Simulation summary

formula; symmetry; case; functional; remark; result
pristine GaAs(110) surface; -; etch step Cl2(g) → Cl (on 1 As) + Cl (on 1 Ga) (Cl2 breaking its Cl-Cl bond), 1.35 nm² supercell; RPBE//r²SCAN+rVV10; not checked against measurements; ΔE_rxn (separated reactants → product) -2.08 eV
Y-doped 180° (110) domain wall (Y on the Hf site) in the polar orthorhombic Pca2_1 phase of Hf₀.₅Zr₀.₅O₂; -; with the tetragonal pattern reversed and the polar layers in register, cations ordered in planes that alternate along c, charge -1, defect at (0.5, 0.5, 0) of the non-polar parent's cell, one defect per 74 Å² of wall, wall moving with oxygen crossing the cation plane; HSE06 on r²SCAN+rVV10 geometries; "not checked against measurements; depends on the cell's width"; activation energy for motion of an equal area of pristine domain wall 0.283 eV
the reaction HCl* → Cl* + H* on Ni-terminated δ-Ni2Si(100) (axes b < a < c); -; -; RPBE//rev-vdW-DF2; the saddle is mainly another motion than the bond's breaking; "energy barrier for the surface reaction from the adsorbed initial state 0.05 eV; transition-state energy relative to the gas-phase reactant -0.06 eV"
bare amorphous InGaZnO4; -; "C atom (in C6H15O3Si; bonded to 2 H, O and C; one of 3 alike) of reacted Si(OEt)4 (split into C6H15O3Si (on O and Zn) and C2H5O (on Zn)), coverage 0.86 per nm²"; PBEsol ΔSCF on r²SCAN+rVV10 geometries; "its lab check passed, but had no case like this; one small patch, and a learned potential made the glass; other products may be lower"; C 1s binding energy (referenced to the vacuum level of the adsorbate-free surface, calibrated to one measured line) 292.42 eV
clean bixbyite Y₂O₃(111) surface; -; "surface O atom (bonded to 3 Y, and to Mo of the adsorbate; 0.1 Å below the adsorbate-free surface's top heavy atom; one of 2 alike) beside reacted MoO2Cl2 (split into ClMoO2 (on O and Y) and Cl (on Y)), θ = 0.52 nm⁻²"; HSE06 ΔSCF on r²SCAN+rVV10 geometries; "its lab check passed, but had no case like this; other products may be lower"; "O 1s binding energy (referenced to the vacuum level of the adsorbate-free surface, calibrated to one measured line) 534.60 eV; O 1s chemical shift referenced to the substrate's own O 1s line 0.85 eV"
(10-14) NiCl₂; -; reaction Ni* + 2 Cl* + 2 CH3CN(g) → Ni vacancy + NiCl2(CH3CN)2(g) at a top Ni atom (originally bonded to 5 Cl), 1.44 nm² supercell; ωB97M-V//r²SCAN+rVV10; "not checked against measurements; another spin state is close in energy"; energy of the overall reaction per atom removed 1.89 eV
bare Cu(111) versus α-cristobalite SiO2(101) with 4.9 Si-H per nm²; -; initial uptake of HfCl4 with no inhibitor, P_prec = 10 Pa; transition-state theory on r²SCAN+rVV10 (no better than guessing on published processes); "this method missed its lab check on sticking probabilities; first steps on ideal surfaces, not a film's selectivity; the limits are for a further step that takes 1 s or no time; this approach missed its lab check on selectivity"; "lower limit of log10 of the uptake rate on Cu(111) over that on H-terminated cristobalite (150 °C) 10.2; lower limit of log10 of the uptake rate on Cu(111) over that on H-terminated cristobalite (250 °C) 6.1; lower limit of log10 of the uptake rate on Cu(111) over that on H-terminated cristobalite (350 °C) 3.2; upper limit of log10 of the uptake rate on Cu(111) over that on H-terminated cristobalite (150 °C) 26.1; upper limit of log10 of the uptake rate on Cu(111) over that on H-terminated cristobalite (250 °C) 24.5; upper limit of log10 of the uptake rate on Cu(111) over that on H-terminated cristobalite (350 °C) 23.4"
a-SiO₂ with an OH site density of 4.1 sites/nm²; -; "reaction O-H* + Ru(tmm)(CO)3 → O-Ru(CO)3(tmm·H)* (Ru(tmm)(CO)3 = tricarbonyl(trimethylenemethane)ruthenium) at a full inhibitor layer of pivalic acid (bound by tBuCOOH + OH* → C5H9O2* + H2O; 2.8 per nm²), less one molecule per cell,, surface cell area 1.45 nm²"; r²SCAN+rVV10; "not checked against measurements; one patch of a glass that a learned potential made; the slab has a lower form"; adsorbed-product state energy with respect to the isolated reactants -0.49 eV
substitutional fluorine impurity (F_O) in an amorphous oxide of Ga and Zn in the atomic ratio 1:5; -; O site, d(O–Zn) = 1.96, 2.00, 2.02, 2.03 Å in the pristine structure; hybrid DFT (HSE06); "a learned potential made the glass; not checked against measurements; one site in one model"; "reaction energy for filling the oxygen vacancy with ½F₂ (charge state 0 → +1, Fermi level at the CBM, negative if favorable) -3.87 eV; reaction energy for filling the oxygen vacancy with ½F₂ (charge state +2 → +1, Fermi level at the CBM, negative if favorable) -5.08 eV"
crystalline germanium (Fd-3m) with 3.4×10²⁰ cm⁻³ of aluminum impurities occupying 0.781% of the lattice sites; -; neutral dopants arranged periodically, fixed undoped r2SCAN cell, without spin-orbit interaction, Ec evaluated at L; TASK on r²SCAN geometries; not checked against measurements; "Γ-valley offset from the conduction band edge in the undoped material -0.077 eV; doping-induced shift of the Γ valley relative to the conduction band edge 0.011 eV; energy above the CBM of the electron valley 0.81 of the way from the zone center to X, without doping 0.439 eV; change in E_valley − Ec on doping for the conduction valley at k = 0.81 ΓX -0.010 eV"
CHCCH on Ir(111); -; -; r²SCAN+rVV10//rev-vdW-DF2; the same calculation in rev-vdW-DF2 missed its lab check; formation energy relative to CH₄(g) and H₂(g) 3.23 eV
substitutional N at the Al site 4.4 Å below the Al/Ir-terminated IrAl(110) surface; -; N does not stay on-site when relaxed; rev-vdW-DF2; -; "height of N relative to the top atomic plane of the clean surface -3.29 Å; off-centre displacement of the nitrogen atom 1.60 Å; d_min(N–Al) 1.82 Å; d_min(N–Ir) 2.08 Å; Bader charge of the nitrogen atom -1.22 e; largest host-lattice atomic displacement u_max 0.41 Å"
clean Si(001)-2×1 at an in-plane strain of −1.5%; -; reaction SiH4(g) → SiH3* + H* (dissociative adsorption) at the two atoms of one dimer (bare Si and bare Si), 2.29 nm² supercell; transition-state theory on rev-vdW-DF2//r²SCAN+rVV10; r2SCAN+rVV10 missed its lab check on barriers; "log10 of the reaction rate per free site in s⁻¹ from the gas at 1 Torr and 400 °C 2.6; log10 of the reaction rate per free site in s⁻¹ from the gas at 1 Torr and 600 °C 2.7; log10 of the reaction rate per free site in s⁻¹ from the gas at 1 Torr and 800 °C 2.8; log10 of the reaction rate per free site in s⁻¹ from the gas at 1 Torr and 1000 °C 2.9; log10(k/s⁻¹) from the adsorbed state at 400 °C 9.5; log10(k/s⁻¹) from the adsorbed state at 600 °C 10.1"
the gas-phase reaction WO2Cl2 → WO2Cl + Cl; -; -; a collision-limit estimate on r²SCAN-D4//PBE0-D3(BJ); not checked against measurements; "common logarithm of an upper bound on the high-pressure-limit rate constant in s⁻¹ at 200 °C -32.8; common logarithm of an upper bound on the high-pressure-limit rate constant in s⁻¹ at 300 °C -24.1; common logarithm of an upper bound on the high-pressure-limit rate constant in s⁻¹ at 400 °C -17.9"
a 6-atom Bi cluster on Mo(110); -; lowest form found, unreacted with the surface; DFT-PBEsol; "the same calculation in r2SCAN+rVV10 missed its lab check; a larger cell may hold a lower, longer shape"; reaction energy for cluster(N) → cluster(N−1) + isolated adatom, all adsorbed 0.14 eV
gas-phase reaction Hf(SiCl3)Cl3 → HfCl3 + SiCl3; -; -; r²SCAN-D4//PBE0-D3(BJ); not checked against measurements; bond dissociation enthalpy, ΔH_298 244.3 kJ/mol
Ca₃Pd₂; R-3, #148; at the r2SCAN equilibrium geometry; r²SCAN + Boltzmann transport with a constant mean free path; "this method missed its lab check; a component's sign depends on the scattering that is assumed; the bands' parts of the mean Hall coefficient nearly cancel, so unequal scattering could change even its sign"; "ordinary Hall coefficient for B ∥ a and ωcτ ≪ 1 at 295 K (RH < 0 for electrons) 1.35 ×10⁻¹⁰ m³/C; low-field ordinary Hall coefficient RH at 295 K for B ∥ c -3.90 ×10⁻¹⁰ m³/C; direction-averaged initial slope dρ_H/dB of the ordinary Hall resistivity at 295 K (negative if electron-like) -0.400 ×10⁻¹⁰ m³/C"
amorphous HfO₂ (6.7 F nm⁻²); -; reaction Hf(NMe2)4* → Hf vacancy + Hf(NMe2)4(g) at a top Hf atom (originally bonded to 5 F and 1 O), 1.19 nm² supercell; r²SCAN+rVV10; "not checked against measurements; a state may be metastable; one patch of a glass that a learned potential made; the surface is metastable, as it has a lower form"; ΔE_des of the etch product 3.78 eV
dissociation of adsorbed SiH₂OH into adsorbed SiHOH and H on W(110); -; -; RPBE//rev-vdW-DF2; -; energy barrier for the surface reaction from the adsorbed initial state 0.02 eV
H-passivated diamond(111) with a single H on each top-layer C; -; band of the antisymmetric Mo-O stretch of O bonded to Mo (one mode per cell) at the reacting site after the step C-H* + MoO2Cl2 → C-MoO2Cl* + HCl, 0.9 nm² surface cell; rev-vdW-DF2; "not checked against measurements; the product may have lower forms"; integrated IR absorption intensity per cell, polarised along the surface normal 0.0 km/mol
Zr₅Sn₃P; P6₃/mcm, #193; at the r2SCAN equilibrium geometry; LAK; -; average Fermi velocity 3.82 ×10⁵ m/s
C49 zirconium disilicide; -; (110) surface orientation, in-plane transport direction orthogonal to [001], no grain boundaries, purely diffuse surface scattering; r²SCAN + a Boltzmann size-effect model; "not checked against measurements; its bulk resistivity comes from a calculation that missed its lab check"; "ρ_film (5 nm, 295 K) 71.2 μΩ cm; ρ_film (10 nm, 295 K) 52.9 μΩ cm; ρ_film (20 nm, 295 K) 42.7 μΩ cm"
gaseous ZrCp(NMe2)3; -; name: (cyclopentadienyl)tris(dimethylamido)zirconium; r²SCAN-D4//ωB97X-D3(BJ); not checked against measurements; "VIE 6.54 eV; adiabatic ionization energy (AIE) 6.37 eV"
Ru(CH3C(CH2)C(CH2)CH2)(CO)3 adsorbed on Ru/Si-terminated CsCl-type RuSi(110); -; -; optB88-vdW//rev-vdW-DF2; the same calculation in rev-vdW-DF2 missed its lab check; E_f (vs. Ru(s), CH₄(g), H₂O(g), H₂(g)) 9.26 eV